Computed values

| crystal | symmetry | system | theory | volume [Å³ per atom] |
|---|---|---|---|---|
| W2O5 (tungsten oxide) | Cmmm | ε_biax = -0.5% in the (001) plane | optB88-vdW | 13 |